Task: estimate the PET-OMat-S (machine-learned potential) result for rhombohedral Sc<sub>4</sub>AuAg<sub>2</sub>Cd (space group R-3m, #166) (+3% uniaxial deformation along [0001]).
Answer: strain energy 6.193 meV atom⁻¹ and uniaxial stress (tension positive) 3.101 GPa

Q: What does DFT-r2SCAN give for tetragonal Co<sub>3</sub>Ni (space group I4/mmm, #139) (+2% strain along [110], no Poisson relaxation) (remark: doubtful)?
A: The strain energy is 4.872 meV atom⁻¹.

Task: estimate the vdW-DF3-opt2 result for Ba2Ru2AsPF2 (space group Imma) (+1.5% shear strain between [100] and [001]).
Answer: strain energy 0.551 meV atom⁻¹ and tangential stress 0.589 GPa

Task: estimate the PET-OMAD-S (machine-learned potential) result for orthorhombic Ti<sub>2</sub>BiSb<sub>3</sub> (space group Fmm2, #42) (biaxially strained by +1% in the (001) plane, cell otherwise fixed).
Answer: strain energy 2.773 meV atom⁻¹ and mean biaxial stress (tension positive) 2.022 GPa

Q: What does WC give for rhombohedral Li<sub>4</sub>NCl (space group R-3m, #166) ((10-10) plane strained biaxially by +1.5%)?
A: The strain energy is 1.397 meV atom⁻¹ and the mean biaxial stress (tension positive) is 1.307 GPa.

Task: estimate the CHGNet 0.3.0 (machine-learned potential) result for trigonal ordered Sn<sub>0.5</sub>Si<sub>0.5</sub>O<sub>2</sub> (space group P312, #149) ((0001) plane strained biaxially by +3%).
Answer: strain energy 15.09 meV atom⁻¹ and mean biaxial stress (tension positive) 4.131 GPa

Task: estimate the PET-OMat-S (machine-learned potential) result for orthorhombic TiMoGe (space group Pnma, #62) (+2% uniaxial deformation along [010]).
Answer: strain energy 2.732 meV atom⁻¹ and uniaxial stress (tension positive) 2.696 GPa

Task: estimate the PET-OMat-S (machine-learned potential) result for monoclinic MnPt<sub>2</sub>Co<sub>3</sub> (space group C2/m, #12) (+0.75% uniaxial deformation along [010]).
Answer: strain energy 0.441 meV atom⁻¹ and uniaxial stress (tension positive) 1.457 GPa

Task: estimate the PET-OMat-S (machine-learned potential) result for orthorhombic HfNb<sub>2</sub>P (space group Cmcm, #63) ((001) plane strained biaxially by +3%).
Answer: strain energy 23.07 meV atom⁻¹ and mean biaxial stress (tension positive) 6.647 GPa

Q: What does r²SCAN+D3(BJ) give for tetradymite-type Bi<sub>2</sub>Te<sub>2</sub>Se (space group R-3m, #166) (+4.5% strain along [11-20], no Poisson relaxation)?
A: The strain energy is 14.51 meV atom⁻¹ and the uniaxial stress (tension positive) is 3.016 GPa.

Q: What does MACE-MPA-0+D3(BJ) (machine-learned potential) give for monoclinic Ca<sub>2</sub>Ti<sub>2</sub>SnO<sub>8</sub> (space group C2/m, #12) (+3% strain along [001], no Poisson relaxation)?
A: The strain energy is 8.399 meV atom⁻¹ and the uniaxial stress (tension positive) is 6.740 GPa.

Q: What does SevenNet-0 (machine-learned potential) give for cubic MnCo<sub>2</sub>Pb (space group Fm-3m, #225) (+0.75% uniaxial deformation along [001])?
A: The strain energy is 0.128 meV atom⁻¹ and the uniaxial stress (tension positive) is 0.380 GPa.

Q: What does SevenNet-l3i5 (machine-learned potential) give for orthorhombic YWO<sub>4</sub> (space group Cmmm, #65) (biaxially strained by +3% in the (010) plane, cell otherwise fixed)?
A: The strain energy is 35.09 meV atom⁻¹ and the mean biaxial stress (tension positive) is 12.81 GPa.

Task: estimate the DFT-PBEsol result for orthorhombic ZrPtSi (space group Pnma, #62) (+2.4% uniaxial deformation along [100]).
Answer: strain energy 6.433 meV atom⁻¹ and uniaxial stress (tension positive) 5.282 GPa

Task: estimate the EAM (force field) result for tetragonal TiAu<sub>4</sub> (space group I4/m, #87) ((001) plane strained biaxially by -2%).
Answer: strain energy 3.427 meV atom⁻¹ and mean biaxial stress (tension positive) -1.717 GPa

Q: What does DFT-PBEsol give for orthorhombic K<sub>4</sub>Au<sub>2</sub>PBi (space group Amm2, #38) (+2% strain along [100], no Poisson relaxation)?
A: The strain energy is 0.789 meV atom⁻¹ and the uniaxial stress (tension positive) is 0.440 GPa.